Formula & System & Method & Remark & Isotropic 177Hf hyperfine parameter at the most spin-polarized atom in charge state -1 [MHz] \\
\hline
(V_O + 2H) defect near the interface of orthorhombic HfO$_2$(100) on an amorphous SiO$_2$ layer & located 0.7 Å inside the orthorhombic HfO$_2$ layer from interface 1 & HSE06 & one site in one model; this method missed its lab check & -46.5 \\